Simulation summary

| Formula | Space group | Method | Result |
|---|---|---|---|
| MgAu2 | Cmmm, no. 65 | DFT (r2SCAN) | energy given off on taking up N2 1.57 eV per molecule; mass that the first step takes up as N2 0.7 % |
| CaNi2Ge2 | I4/mmm, no. 139 | r2SCAN+rVV10 | energy given off on taking up N2 1.65 eV per molecule |
| CaZn2Bi2 | P-3m1, no. 164 | r2SCAN+rVV10 | energy given off on taking up N2 0.93 eV per molecule |
| GdAu2Si2 | I4/mmm, no. 139 | DFT (r2SCAN) | energy given off on taking up N2 4.25 eV per molecule; mass that the first step takes up as N2 4.6 % |
| half-Heusler GdNiBi | - | DFT (r2SCAN) | energy given off on taking up N2 2.76 eV per molecule; mass that the first step takes up as N2 3.3 % |
| CsCl-type MgAu | - | DFT (r2SCAN) | energy given off on taking up N2 1.57 eV per molecule; mass that the first step takes up as N2 2.8 % |
| Y6Pt13Al4 | Im-3m, no. 229 | DFT (r2SCAN) | energy given off on taking up N2 3.25 eV per molecule; mass that the first step takes up as N2 1.2 % |
| NdAu2In | Fm-3m, no. 225 | r2SCAN+rVV10 | energy given off on taking up N2 1.98 eV per molecule |
| NdAuSb2 | P4/nmm, no. 129 | r2SCAN+rVV10 | energy given off on taking up N2 0.22 eV per molecule |
| LaPdBi | F-43m, no. 216 | DFT (r2SCAN) | energy given off on taking up N2 0.80 eV per molecule; mass that the first step takes up as N2 2.3 % |
| YPd2Pt | P42/mmc, no. 131 | DFT (r2SCAN) | energy given off on taking up N2 0.84 eV per molecule; mass that the first step takes up as N2 0.7 % |